- ScTi2TaC4 (space group R-3m): DFT (r2SCAN) bulk modulus 246 GPa
- LaV3O9 (space group P63/m): DFT (r2SCAN) bulk modulus 22 GPa
- ZnAl2SiP4 (space group I-42m): DFT (r2SCAN) bulk modulus 92 GPa
- AcB2C (space group R-3m): DFT (r2SCAN) bulk modulus 128 GPa
- Li3Mg5Ti14Si2O32 (space group P1): r2SCAN+U bulk modulus 142 GPa
- BaAlAsO (space group Cmcm): DFT (r2SCAN) bulk modulus 59 GPa
- LiAgZn4Al2O8 (space group P21): DFT (r2SCAN) bulk modulus 128 GPa
- Bi4Nb10TcTeO36 (space group P1): DFT (r2SCAN) bulk modulus 88 GPa
- SiC (space group Pnma): DFT (r2SCAN) bulk modulus 220 GPa; vs observed: SiC (cubic, F-43m): bulk modulus 225 GPa
- Ba2Ti3NbAs4O2 (space group Cmmm): DFT (r2SCAN) bulk modulus 79 GPa
- KNa11BiNb3O16 (space group Cm): DFT (r2SCAN) bulk modulus 65 GPa
- Ti2Mn3Ge (space group P63/mmc): DFT (r2SCAN) bulk modulus 95 GPa
- Sr3Ag2Ga9 (space group Immm): DFT (r2SCAN) bulk modulus 57 GPa
- scheelite LLF: DFT (r2SCAN) bulk modulus 93 GPa; vs observed: bulk modulus 85 GPa (tetragonal I4_1/a, Birch-Murnaghan fit to experimental P-V data)
- Ni3ZnGaAl (space group Amm2): DFT (r2SCAN) bulk modulus 173 GPa
- Pt4Cu3Au12 (space group P63/m): DFT (r2SCAN) bulk modulus 173 GPa
- Lu2MgPd2 (space group P4/mbm): DFT (r2SCAN) bulk modulus 88 GPa
- La3MnSi5 (space group P-62c): DFT (r2SCAN) bulk modulus 86 GPa
- Mg2V2O7 (space group P-1): DFT (r2SCAN) bulk modulus 88 GPa
- Zr5Ge3O16 (space group I-4): DFT (r2SCAN) bulk modulus 219 GPa
- HfZrFe2Ru2Si2 (space group P-4m2): DFT (r2SCAN) bulk modulus 229 GPa
- BaPdPt2 (space group R-3m): DFT (PBEsol) bulk modulus 132 GPa
- SrLaSiO3N (space group Pnma): DFT (r2SCAN) bulk modulus 118 GPa
- La4Ga3 (space group I-43d): DFT (r2SCAN) bulk modulus 48 GPa